First-principles data

DFT (PBE) run on orthorhombic PZT 50/50 in Pmm2, No. 25, phosphorus dopant on an oxygen site (next to 2 Zr), dopant: P, 8.33% finished: cell length a = 4.875 Å, cell length b = 7.941 Å, c-axis lattice parameter = 4.028 Å, mean distance between the dopant and its 2 nearest neighbours = 2.758 Å, ΔV/V (per-atom volumes) = 8.705 %
DFT (PBE) run on monoclinic HgAlInS2Se2 in C2, No. 5, gallium dopant on a mercury site, 1 out of 5 finished: cell length a = 7.995 Å, cell length b = 11.44 Å, c-axis lattice parameter = 5.682 Å, mean distance between the dopant and its 4 nearest neighbours = 2.435 Å, ΔV/V (per-atom volumes) = -0.105 %
DFT (PBEsol) run on NbO in Pm-3m finished: cell length a = 4.191 Å, density ρ = 7.371 g/cm3, ⟨d_NN⟩ = 2.095 Å, separation of the closest pair of atoms = 2.095 Å; vs experimental value: a = 4.21 Å (X-ray diffraction), density 7.3 g/cm³ (X-ray)
DFT (PBEsol) run on BiSb3Se3Te3, two-dimensional structure finished: cell length a = 4.147 Å, cell length b = 7.183 Å, vertical height h between the lowest and highest atoms = 7.350 Å